Computed values

We ran DFT (r2SCAN) on LuYOsCu in F-43m and found that its density of states within about 0.2 eV of the Fermi level is 0.513 states/eV per atom and its mean Fermi velocity is 5.965 10⁵ m/s.

We ran DFT (LDA) on GeBi2S4 in R-3m (remark: doubtful: it relaxed to a cell whose proportions differ from the given one's by over 8%) and found that its elastic constant C44 is 9.98 GPa, its Poisson's ratio (Hill average) is 0.403, its longitudinal speed of sound in a polycrystal is 3.275 km/s, its transverse speed of sound in a polycrystal is 1.320 km/s and its elastic Debye temperature is 160.5 K.

When GaB3As4 in P3m1 is calculated with MACE-MPA-0 (machine-learned potential), the elastic constant C44 is 41.01 GPa, the Poisson's ratio (Hill average) is 0.319, the Vickers hardness (empirical estimate) is 6.657 GPa, the longitudinal speed of sound in a polycrystal is 5.611 km/s, the transverse speed of sound in a polycrystal is 2.895 km/s and the elastic Debye temperature is 384.1 K.

We ran DFT (PBE) on Cs2SnClI5 in I4mm (at 2 GPa) and found that its change in volume is -15.28 %.

We ran DFT (LDA) on Cd2HgH6 in Immm and found that its volume is 11 Å³/atom.

We ran MACE-MPA-0 (machine-learned potential) on HfTi3O8 in P2 (uniaxial [001] strain of +1%) and found that its energy relative to the unstrained cell is 0.820 meV/atom and its uniaxial stress, positive in tension is 2.383 GPa.

We ran RPBE on Pb2ZrTiO6 in Fm-3m (remark: doubtful: it includes the strain energy of another functional's geometry) and found that its energy of formation is -2.2 eV/atom.

We ran PBE+D3(BJ) on HfTaSe4 in P2/m (-2.4% isotropic strain within the (100) plane) and found that its longest distance from Se to its first shell of neighbours is 2.635 Å and its strain normal to the (100) plane is 0.980 %.

When ZnCdTe2 in P-4m2 (+1.2% isotropic strain within the (001) plane) is calculated with DFT (PBE), the volume is 33 Å³/atom.

We ran PET-MAD-S 1.6 (machine-learned potential) on RbAgI2 in P-3m1 and found that its volume is 37 Å³/atom.

When HfZrSi4N6 in P3m1 is calculated with PET-OMat-S (machine-learned potential) (remark: without LO-TO splitting), the top optical phonon is 857 cm-1.

We ran GFN1-xTB (tight binding) on Al3PAs2 in Imm2 and found that its lowest optical phonon at the zone centre (negative if imaginary) is 67.71 cm⁻¹.

When WMo2GeSi5 in Cm (uniaxial [010] strain of -1.2%) is calculated with LAK, the calculated band gap is 0.0 eV.

We ran HSE06@PBE on Cd2SSe in Cm ([100], [010] shear strain component = +3%) and found that its calculated smallest direct gap is 1.563 eV.

We ran mBJ on Ga2InN3 in R3 and found that its hole mass (harmonic mean over directions) is 0.536 m_e.

When CdHgTe2 in P3m1 (uniaxial [11-20] strain of -0.5%) is calculated with PBE+D3(BJ), the calculated band gap is 0.0 eV.

We ran MACE-MPA-0 (machine-learned potential) on InGaAsP in Cm and found that its energy of formation is -0.3 eV/atom.

We ran PBE+D3(BJ) on In3GaSe3S in P3m1 (-1.2% biaxial strain in the (0001) plane) and found that its lattice constant a is 3.872 Å, its lattice constant c is 16.53 Å, its density is 5.285 g/cm³, its mean distance to the nearest neighbour is 2.572 Å, its shortest distance from In to its first shell of neighbours is 2.534 Å and its longest distance from In to its first shell of neighbours is 2.787 Å.

When TiNb in R-3m (at 10 GPa) is calculated with DFT (PBE), the density of states within about 0.2 eV of the Fermi level is 1.537 states/eV per atom and the mean Fermi velocity is 4.168 10⁵ m/s.

We ran SevenNet-l3i5+D3(BJ) (machine-learned potential) on KNbS3 in R3m and found that its elastic constant C11 is 81.52 GPa, its elastic constant C12 is 48.12 GPa, its elastic constant C13 is 46.16 GPa, its elastic constant C33 is 91.14 GPa and its elastic constant C44 is -3.17 GPa.

We ran DFT (r2SCAN) on Mg2SnS3 in Immm (remark: without LO-TO splitting) and found that its top optical phonon is 278 cm-1.

We ran non-SCC DFTB (tight binding) on 3C-SiC and found that its energy relative to the P63mc (form 1) structure is -8.03 meV/atom.

When Si2CGe in Pmn21 (+1.5% isotropic strain within the (001) plane) is calculated with DFT (PBE), the density of states within about 0.2 eV of the Fermi level is 0.181 states/eV per atom.

We ran PBE+U on PbNi3Mn4O12 in R-3 and found that its volume is 10 Å³/atom.